First-principles data

[LDA] CaRhNiSi2 [I-4m2]: DOS within ~0.2 eV of EF = 0.579 states/eV per atom
[AM05] Ca2AgIn, (100) film, about 10 Å thick ({110} on the underlying cubic axes), with Ba for the outermost Ca: DOS within ~0.2 eV of EF = 0.650 states/eV per atom
[GGA-PBEsol] MoTaB [Cmcm]: DOS within ~0.2 eV of EF = 0.362 states/eV per atom, G_VRH = 173.2 GPa, Hill Young's modulus EH = 433.2 GPa, isotropic Poisson ratio (VRH) = 0.251, polycrystalline P-wave velocity = 6.410 km s⁻¹, polycrystalline transverse sound velocity = 3.697 km s⁻¹
[r2SCAN+SOC] PtIr5Sc6 [Cmmm], (0 1 0) face, 6.6 Å slab: DOS within ~0.2 eV of EF = 0.500 states/eV per atom
[GGA-PBEsol] CuAuZr, (100)-oriented film, roughly 8 Å in thickness, outermost Au sites occupied by Ti: DOS within ~0.2 eV of EF = 1.037 states/eV per atom, spin polarisation near the Fermi level = 2.04 %, largest local spin magnetic moment μ_spin = 0.100 μB
[WC] LaOsGe3 [I4mm], (100) surface, 8.8 Å film (remark: doubtful): DOS within ~0.2 eV of EF = 0.534 states/eV per atom
[r²SCAN] CoTi3 [Imm2], (1 0 0) face, 4.3 Å slab (remark: doubtful): DOS within ~0.2 eV of EF = 1.050 states/eV per atom, spin polarisation near the Fermi level = 17.85 %, largest local spin magnetic moment μ_spin = 1.236 μB
[GGA-PBEsol] ordered Ta0.5Nb0.5N [P-6m2], (11-20) face, 5.9 Å slab: DOS within ~0.2 eV of EF = 0.612 states/eV per atom
[rev-vdW-DF2] Ga5Ba [P6/mmm], (10-10) face, 7.9 Å slab (remark: doubtful): DOS within ~0.2 eV of EF = 0.298 states/eV per atom
[vdW-DF-C09] Zn2Ag3Mg3 [Immm], (1 0 0) face, 8.3 Å slab (remark: doubtful): DOS within ~0.2 eV of EF = 0.227 states/eV per atom
[SOGGA] CaZn2Al2, (100) film, about 8 Å thick (remark: doubtful): DOS within ~0.2 eV of EF = 0.450 states/eV per atom
[PBEsol+SOC] PtU [Cmcm], (0 0 1) face, 7.9 Å slab: DOS within ~0.2 eV of EF = 2.715 states/eV per atom, largest local spin magnetic moment μ_spin = 1.498 μB, maximum magnitude of the site-projected orbital moment = 1.388 μB
[r²SCAN] Ti2Ba3O6 [I4/mmm], (1 0 1) face, 11.7 Å slab: DOS within ~0.2 eV of EF = 0.492 states/eV per atom
[GGA-PBEsol] GdFe2B2 [I4/mmm], (101) surface, 6.7 Å film: DOS within ~0.2 eV of EF = 0.516 states/eV per atom, spin polarisation near the Fermi level = -20.09 %, largest local spin magnetic moment μ_spin = 6.898 μB
[WC] Ni7Fe5 [C2/m], (1 0 0) face, 5.3 Å slab: DOS within ~0.2 eV of EF = 1.127 states/eV per atom, spin polarisation near the Fermi level = -67.87 %, largest local spin magnetic moment μ_spin = 3.069 μB
[HSE] NiSc2La [P4/mmm]: DOS within ~0.2 eV of EF = 0.889 states/eV per atom, mean carrier speed at the Fermi energy = 4.025 10⁵ m/s
[HSEsol] Cu4Pt, (001)-oriented film, thickness ≈ 7 Å: DOS within ~0.2 eV of EF = 0.224 states/eV per atom
[r2SCAN+rVV10] RuPtNi2Al2 [P4mm]: DOS within ~0.2 eV of EF = 0.825 states/eV per atom
[r2SCAN+rVV10] TaCo4Al3 [I4/mmm], (100) surface, 8.2 Å film: DOS within ~0.2 eV of EF = 0.429 states/eV per atom, spin polarisation near the Fermi level = 11.80 %, largest local spin magnetic moment μ_spin = 1.161 μB
[r2SCAN+SOC] Mo2TiSiC4 [P3m1]: DOS within ~0.2 eV of EF = 0.235 states/eV per atom
[r²SCAN] ordered InP0.5As0.5 [P-6m2]: DOS within ~0.2 eV of EF = 0.333 states/eV per atom, mean carrier speed at the Fermi energy = 6.820 10⁵ m/s
[LDA+U] BaMnPF [P4/nmm], (100) surface, 7.9 Å film: DOS within ~0.2 eV of EF = 0.481 states/eV per atom, spin polarisation near the Fermi level = -28.26 %, largest local spin magnetic moment μ_spin = 4.200 μB
[r2SCAN+rVV10] CoRh2 [P-3m1], (10-10) face, 6.8 Å slab: DOS within ~0.2 eV of EF = 1.159 states/eV per atom, spin polarisation near the Fermi level = -12.52 %, largest local spin magnetic moment μ_spin = 2.223 μB
[HSE] Ni5Ti3 [P4/mmm], (1 1 0) face, 4.3 Å slab: DOS within ~0.2 eV of EF = 0.582 states/eV per atom
[GGA-PBEsol] Sn5Se5S [C2/m], (100) surface, 12.2 Å film: DOS within ~0.2 eV of EF = 0.576 states/eV per atom
[HSEsol] Rh2NiAl4 [R-3m], (0001) surface, 13.3 Å film: DOS within ~0.2 eV of EF = 0.261 states/eV per atom
[r²SCAN] Ni3Pd3Co [R3m], (11-20) face, 6.5 Å slab: DOS within ~0.2 eV of EF = 0.830 states/eV per atom, spin polarisation near the Fermi level = -61.88 %, largest local spin magnetic moment μ_spin = 2.149 μB
[HISS] L12 Ir3Ti, (3 1 1) face, 6.9 Å slab: DOS within ~0.2 eV of EF = 0.503 states/eV per atom
[r²SCAN] Ta3Si [I-4], (100) surface, 10.2 Å film: DOS within ~0.2 eV of EF = 0.682 states/eV per atom
[vdW-DF-C09] SnVHf2S8 [P2/m], 2D sheet, 2 ML: DOS within ~0.2 eV of EF = 0.347 states/eV per atom, spin polarisation near the Fermi level = 97.15 %, largest local spin magnetic moment μ_spin = 1.088 μB
[HSE] Cu3Si (tricopper silicide) [P6_3/mmc], (0001) face, 6.1 Å slab (remark: doubtful): DOS within ~0.2 eV of EF = 0.270 states/eV per atom
[GGA-PBEsol] Al2Cu4Ti3 [P-3m1], (11-20) face, 4.2 Å slab: DOS within ~0.2 eV of EF = 0.995 states/eV per atom, spin polarisation near the Fermi level = -11.91 %, largest local spin magnetic moment μ_spin = 0.521 μB